compound; symmetry; theory; remark; result
cubic Rh₃MnS₄; P4̄3m, cubic; DFT-r2SCAN; elastically unstable; ρ 5.23 g/cm^3
tetragonal Al₂Pd₂La; P4/nmm, tetragonal; DFT-r2SCAN; -; density of states at the Fermi level 0.71 per eV per atom
TlAgSeCl6; P312; r2SCAN+rVV10 shifted to the HSE06 gap; -; "ordinary refractive index at 589 nm 2.39; index of refraction along c at a wavelength of 589 nm 2.34"
orthorhombic MnZr₃; Immm, orthorhombic; DFT-r2SCAN; -; worst-axis resistivity scaling figure of merit ρ0 × λ 23.4 ×10⁻¹⁶ Ω m²
monoclinic ordered Cs₀.₅K₁.₅CdSn; Pm, monoclinic; r2SCAN + SOC; -; "valence-band spin splitting Δv 0.00 meV; magnitude of the conduction-band spin splitting 15 meV"
tetragonal Sn₈AgCa₂; P4/mmm, tetragonal; DFT-r2SCAN; -; "real part of the relative permittivity at 633 nm -26; imaginary part of the dielectric function at 633 nm 18"
tetragonal InRu₂Sc; P4/mmm, tetragonal; DFT-r2SCAN; -; "real part of the relative permittivity at 633 nm 3.7; imaginary part of the dielectric function at 633 nm 10"
SrHgPb; P63mc; DFT-r2SCAN; -; "real part of the relative permittivity at 633 nm 1.7; imaginary part of the dielectric function at 633 nm 37"